Relaxed structures from a DFT study of the aqueous equilibrium [Rh(H2O)6]³⁺ + C3H4N2 ⇌ [Rh(C3H4N2)(H2O)5]³⁺ + H2O; ligand, in any protonation state: imidazole

They can include metastable forms and fragments. Learned potentials proposed many of the starting structures.

A dissolved species (3 C, 14 H, 2 N, 5 O and 1 Rh atoms, charge +3, singlet), relaxed in B3LYP-D4 in a continuum of water:
25
pbc="F F F"
Rh -0.393 0.705 0.386
C 1.951 -2.385 -1.14
C 1.805 -1.138 -0.594
N 0.454 -0.931 -0.374
C -0.204 -2.018 -0.777
N 0.683 -2.909 -1.244
H 2.834 -2.933 -1.457
H 2.552 -0.39 -0.343
H -1.28 -2.17 -0.741
O -1.262 2.418 1.229
O -1.775 0.669 -1.122
O -1.648 -0.488 1.48
O 0.924 0.68 1.955
O 0.812 1.939 -0.711
H 0.443 -3.829 -1.615
H -2.222 2.346 1.375
H -1.132 3.22 0.69
H -1.383 0.642 -2.015
H -2.351 1.457 -1.111
H -2.568 -0.165 1.497
H -1.375 -0.574 2.413
H 0.717 1.375 2.609
H 1.858 0.818 1.71
H 1.748 1.924 -0.435
H 0.813 1.737 -1.665

A dissolved species (3 C, 14 H, 2 N, 5 O and 1 Rh atoms, charge +3, singlet), relaxed in B3LYP-D4 in a continuum of water:
25
pbc="F F F"
Rh 0.033 -0.772 0.362
C 0.005 3.26 -0.676
C 0.212 2.241 0.215
N -0.092 1.053 -0.426
C -0.474 1.338 -1.671
N -0.422 2.667 -1.843
H 0.123 4.335 -0.58
H 0.55 2.271 1.247
H -0.778 0.623 -2.431
O 1.897 -0.293 1.06
O -0.792 -0.084 2.103
O 0.861 -1.451 -1.38
O -1.835 -1.198 -0.354
O 0.136 -2.682 1.227
H -0.664 3.152 -2.707
H 1.878 0.155 1.928
H 2.479 -1.067 1.171
H -1.624 0.411 1.974
H -1.006 -0.808 2.721
H 1.707 -1.018 -1.602
H 1.047 -2.408 -1.359
H -1.834 -1.481 -1.287
H -2.278 -1.912 0.143
H 1.026 -2.936 1.532
H -0.155 -3.397 0.632

A dissolved species (3 C, 14 H, 2 N, 5 O and 1 Rh atoms, charge +3, singlet), relaxed in B3LYP-D4 in a continuum of water:
25
pbc="F F F"
Rh 0.616 -0.584 -0.104
C -1.913 2.69 0.382
C -0.67 2.119 0.319
N -0.84 0.768 0.067
C -2.148 0.523 -0.021
N -2.814 1.672 0.166
H -2.226 3.715 0.559
H 0.313 2.566 0.435
H -2.61 -0.442 -0.213
O 1.7 0.745 -1.22
O -0.503 -1.876 1.02
O 1.471 0.149 1.605
O 2.135 -2.02 -0.319
O -0.248 -1.304 -1.813
H -1.073 -1.801 -1.654
H 1.241 1.027 -2.034
H -0.174 -2.794 1.012
H 1.896 1.019 1.481
H 3.035 -1.648 -0.302
H -3.83 1.765 0.148
H -0.557 -1.616 1.959
H 2.123 -2.71 0.369
H 0.344 -1.919 -2.284
H 2.168 -0.44 1.951
H 2.563 0.394 -1.511

A dissolved species with 12 outer waters (3 C, 38 H, 2 N, 17 O and 1 Rh atoms, charge +3, singlet), relaxed in B3LYP-D4 in a continuum of water:
61
pbc="F F F"
Rh -0.203 0.662 0.097
C 0.529 4.719 -0.569
C 0.52 3.607 0.231
N 0.037 2.549 -0.515
C -0.24 3 -1.736
N 0.05 4.311 -1.794
H 0.829 5.745 -0.376
H 0.821 3.494 1.268
H -0.634 2.415 -2.562
O 1.615 0.748 1.07
O -1.163 1.373 1.779
O 0.763 0.049 -1.59
O -1.957 0.599 -0.943
O -0.474 -1.306 0.781
H -0.07 4.899 -2.617
H 1.534 1.215 1.955
H 1.917 -0.188 1.265
H -1.877 2.041 1.529
H -1.65 0.634 2.238
H 1.666 0.475 -1.618
H 0.909 -0.945 -1.664
H -1.962 -0.063 -1.692
H -2.756 0.411 -0.372
H 0.412 -1.677 1.055
H -0.858 -1.934 0.102
O -4.052 0.284 0.666
H -3.695 -0.214 1.435
H -4.844 -0.19 0.371
O 3.335 -3.273 -0.48
H 3.473 -4.218 -0.309
H 4.194 -2.943 -0.789
O 1.095 2.035 3.317
H 1.202 1.52 4.132
H 0.149 1.949 3.077
O 2.546 -2.563 4.042
H 3.489 -2.642 4.258
H 2.171 -3.427 4.278
O 1.138 -2.518 -1.988
H 1.921 -2.86 -1.5
H 0.345 -2.944 -1.598
O -1.41 -2.983 -1.029
H -1.834 -2.445 -1.743
H -2.031 -3.688 -0.792
O -2.449 -0.804 2.624
H -2.499 -1.167 3.522
H -1.765 -1.315 2.141
O -2.082 -1.175 -2.923
H -2.888 -1.142 -3.46
H -1.322 -1.287 -3.555
O 0.102 -1.685 -4.441
H 0.571 -0.895 -4.752
H 0.643 -2.022 -3.693
O -3.178 2.912 1.109
H -3.01 3.376 0.273
H -3.727 2.136 0.866
O 2.029 -1.823 1.474
H 2.253 -2.131 2.386
H 2.562 -2.353 0.838
O 3.044 1.388 -1.3
H 3.885 0.926 -1.438
H 2.883 1.348 -0.336
